DFT results

| Formula | Symmetry | Method | Formation energy [eV/atom] |
|---|---|---|---|
| hexagonal TiVSb | P6₃/mmc | GGA-PBE | -0.1 |